DFT results

Crystal; Space group; Theory; Remark; Result
AlInN4Sc2; P2/m; PBEsol; without LO-TO splitting; highest-frequency Γ mode without LO–TO splitting 677 cm^-1
Ag3Ta; Pm-3m; EAM (force field); -; atomic volume 17.1 Å³/atom